Computed values

compound; symmetry; system; functional; remark; result
4H-CSi; P63mc; nickel at an interstitial site (Ni_i), 4H polytype, charge +1, spin 1/2, about Cs symmetry, nucleus: C with 4 Si at 1.85 to 2.06 Å and 1 Ni at 1.90 Å, 1.9 Å from the atom with the most spin; PBEsol on HSE06 geometries; -; "¹³C isotropic hyperfine parameter a_iso 8.69 MHz; dipolar part of the ¹³C hyperfine interaction, (A∥ − A_iso)/2 13.2 MHz; Voronoi spin population of the atom 0.135 electrons"
cubic diamond (C); -; substitutional copper atom (Cu_C), charge +1, spin 1, about C3v symmetry, nucleus: C with 4 C at 1.52 to 1.55 Å, 3.92 Å from the atom with the most spin, mean of 6 alike; r2SCAN on HSE06 geometries; in a test radical the isotropic part was over 25% off the all-electron value; "¹³C isotropic hyperfine parameter a_iso 14.1 MHz; dipolar part of the ¹³C hyperfine interaction, (A∥ − A_iso)/2 2.55 MHz"